formula; space group; case; method; remark; result
USb; Pm-3m; (110) surface, 13.0 Å film; rVV10; -; surface energy 0.95 J/m2
triclinic ZnHg2Se3; P1; -; rev-vdW-DF2; -; mean electron effective mass 0.50 m_e
cubic MnFe2Si; Fm-3m; In substitutional on Mn, site fraction 1/8; DFT-r2SCAN; doubtful; substitution energy 1.80 eV
monoclinic Li4SO3H4; Pm; -; DFT-PBEsol; -; formation energy -1.38 eV/atom
Sn2Ge4SeTe5; P1; neutral Te vacancy (site 3 of 5), 24-atom cell; DFT-PBEsol; -; "mean outward shift of the defect site's first shell of neighbours -0.146 Å; largest shift of a host atom 0.477 Å"
tetragonal TiRh2Ni; P4/mmm; Al substitutional on Ni, site fraction 1/8; HISS; -; density of states within about 0.4 eV of the Fermi level 0.546 states/eV per atom
trigonal ordered PtSe1.2Te0.8; P-3m1; In substitutional on Pt (next to 3 Se and 3 Te), site fraction 1/20; vdW-DF2; -; density of states within about 0.4 eV of the Fermi level 0.322 states/eV per atom
beta-MgMoO4; C2/m; Pb substituting for Mo (site 1 of 2), 1 in 4; DSH; -; "theoretical gap between filled and empty levels 5.753 eV; net spin moment of the cell 2 μB; largest spin moment on one atom 0.803 μB"